First-principles data

crystal & case & functional & remark & initial-state energy relative to an isolated neutral dangling bond, gas-phase H$_2$ and a hole at the valence-band maximum of InP [eV] \\
\hline
an In dangling bond (backed by two P and one O) near the interface of Al2O3 on In-terminated InP(001) & 0.5 Å into the InP from interface 1, the upper cation-terminated (001) face of InP against Al2O3, total charge +1, reaction: In-H + H on an anion → bare In + H2 & DFT (r2SCAN) & one path at one site in one model; an end point may not be fully relaxed; not checked against measurements & -1.30 \\